Computed values

formula & space group & system & theory & surface formation energy [J/m²] \\
\hline
cubic CaTe$_2$ & No. 205 & (210) face & r²SCAN & 0.44 \\
Cs2Li2HfO4 & C2/m & (110) surface & r²SCAN & 0.46 \\